Calculated properties

| formula | system | functional | remark | ⁷¹Ga quadrupole coupling constant (C_Q) [MHz] |
|---|---|---|---|---|
| amorphous InGaZnO4 of low density (4.75 g/cm³) | Ga atom (bonded to 4 O at 1.81 to 1.88 Å), defect-free, quenched sample 3 | HSE06 on r2SCAN geometries | such values missed their lab check; a learned potential made the glass; the sign means little, as η is near 1 | -9.3 |